First-principles data

MgZn5S3Te3 (P3m1), +1.5% uniaxial strain along [11-20] by DFT-PBEsol -> mean transverse strain -0.453 %
Ba₃Mo₂O₉ (R3̄m, No. 166) by vdW-DF-cx -> lowest optical phonon at the zone centre (negative if imaginary) -138.1 cm⁻¹
PbBiAsO₅ (P1̄, No. 2) by DFT-HSE06 -> calculated band gap 4.32 eV
Sn2O3H2 (R-3) by rev-vdW-DF2 -> volume 13.3 Å³ per atom